NaMgSb [P4/nmm] was studied in r2SCAN+rVV10, where its quadrupole coupling size (Mg) equals 0.395 MHz, its highest NQR line (Mg) equals 0.118 MHz, its field gradient Vzz (Sb) equals 1.21 ×10²¹ V/m², its field gradient's asymmetry (Sb) equals 0.00, its quadrupole coupling size (Sb) equals 15.8 MHz and its highest NQR line (Sb) equals 4.75 MHz.
Within r2SCAN, Ti₂MoRu [#123] is found to have a quadrupole coupling size (Mo) of 1.26 MHz, a highest NQR line (Mo) of 0.377 MHz, a field gradient Vzz (Ru) of -2.73 ×10²¹ V/m², a field gradient's asymmetry (Ru) of 0.00, a quadrupole coupling size (Ru) of 30.4 MHz and a highest NQR line (Ru) of 9.12 MHz.
Within r2SCAN+rVV10, La₂NI₂Br [#12] is found to have a quadrupole coupling size (Br) of 55.2 MHz and a highest NQR line (Br) of 27.7 MHz.
Ca2Al(SO4)2ClF2·4H2O [I4/m] was studied in r2SCAN, where its quadrupole coupling size (Al) equals 4.00 MHz, its highest NQR line (Al) equals 1.20 MHz, its field gradient Vzz (H) equals 3.45 ×10²¹ V/m², its field gradient's asymmetry (H) equals 0.13, its quadrupole coupling size (H) equals 0.238 MHz and its highest NQR line (H) equals 0.186 MHz.
HfSbSe₄ [#12] was studied in r2SCAN+rVV10, where its quadrupole coupling size (Sb) equals 58.5 MHz and its highest NQR line (Sb) equals 17.4 MHz.
Within r2SCAN, Fe2CoInN [P4/mmm] is found to have a quadrupole coupling size (N) of 0.629 MHz and a highest NQR line (N) of 0.472 MHz.
MnRe2O8 [C2/m] was studied in r2SCAN+U+rVV10, where its quadrupole coupling size (Re) equals 517 MHz and its highest NQR line (Re) equals 140 MHz.
SrCaCe2As4 [P2/m] was studied in r2SCAN+rVV10, where its quadrupole coupling size (Ca) equals 0.508 MHz and its highest NQR line (Ca) equals 0.109 MHz.
Nb2CoNi3 [P63/mmc] was studied in r2SCAN, where its quadrupole coupling size (Co) equals 15.1 MHz, its highest NQR line (Co) equals 3.24 MHz, its field gradient Vzz (Ni) equals 0.53 ×10²¹ V/m², its field gradient's asymmetry (Ni) equals 0.91, its quadrupole coupling size (Ni) equals 2.08 MHz and its highest NQR line (Ni) equals 1.18 MHz.
Within r2SCAN, BaLaAu₃ [#63] is found to have a quadrupole coupling size (La) of 12.9 MHz and a highest NQR line (La) of 2.64 MHz.
NaLiInF₅ [#15] was studied in r2SCAN, where its quadrupole coupling size (Li) equals 0.050 MHz, its highest NQR line (Li) equals 0.027 MHz, its field gradient Vzz (In) equals 7.49 ×10²¹ V/m², its field gradient's asymmetry (In) equals 0.73, its quadrupole coupling size (In) equals 140 MHz and its highest NQR line (In) equals 22.3 MHz.
Within r2SCAN, Ba2PdO2F2 [I4/mmm] is found to have a quadrupole coupling size (O) of 10.5 MHz, a highest NQR line (O) of 3.13 MHz, a field gradient Vzz (F) of 1.30 ×10²¹ V/m² and a field gradient's asymmetry (F) of 0.00.
Sc₂NiOs₃ [#166] was studied in r2SCAN, where its quadrupole coupling size (Ni) equals 9.69 MHz and its highest NQR line (Ni) equals 4.84 MHz.
vanadium(IV) oxybromide (VOBr₂) [#71] was studied in r2SCAN+U+rVV10, where its quadrupole coupling size (O) equals 0.463 MHz, its highest NQR line (O) equals 0.139 MHz, its field gradient Vzz (Br) equals -22.9 ×10²¹ V/m², its field gradient's asymmetry (Br) equals 0.26, its quadrupole coupling size (Br) equals 171 MHz and its highest NQR line (Br) equals 86.5 MHz.
YFeRuP₂ [#119] was studied in r2SCAN, where its quadrupole coupling size (Ru) equals 13.0 MHz, its highest NQR line (Ru) equals 3.90 MHz, its field gradient Vzz (P) equals 4.71 ×10²¹ V/m² and its field gradient's asymmetry (P) equals 0.12.
BaPtV₂O₈ [#147] was studied in r2SCAN, where its quadrupole coupling size (V) equals 1.26 MHz and its highest NQR line (V) equals 0.271 MHz.